Calculated properties

compound  space group  functional  elastic constant C33 [GPa]  elastic constant C44 [GPa]  Poisson's ratio (Hill average)  longitudinal speed of sound in a polycrystal [km/s]  transverse speed of sound in a polycrystal [km/s]  elastic Debye temperature [K]
AgHg2AlS4  I-42m  DFT (PBEsol)  76.84  24.35  0.376  3.876  1.728  204.4